α-cristobalite SiO<sub>2</sub>(101) carrying 4.9 Q3 silanols per nm², with 0.6 OH per nm² exchanged for F (surface unit cell of 1.63 nm²) was studied in r2SCAN+rVV10 (remark: from a provisional projection), where its mean F-Si ICOHP (added F bonded to 1 Si) equals -8.96 eV and its mean F-Si bond order ICOBI (added F bonded to 1 Si) equals 0.66.